{"compound": "Ni4Ti3Ge2Si2", "space_group": "C2/m", "system": "zinc on the nickel site, 1 in 12", "method": "PBEsol", "energy of substitution [eV]": 1.52}
{"compound": "Ag4La3Mg", "space_group": "P4/mmm", "system": "neutral silver vacancy (13-fold site), 32-atom cell", "method": "r2SCAN+D3(BJ)+SOC", "electronic DOS in a window of about ±0.4 eV centered on the Fermi energy [states/eV per atom]": 0.860}
{"compound": "SrCaNiZn", "space_group": "R3m", "system": "(11-20) surface, 6.3 Å film", "method": "HSE06", "calculated band gap [eV]": 0.00}
{"compound": "Pd5Y2Ge2", "space_group": "P4/mmm", "method": "MS-PBEl", "remark": "doubtful: it includes the strain energy of another functional's geometry", "formation energy per atom [eV per atom]": -0.91}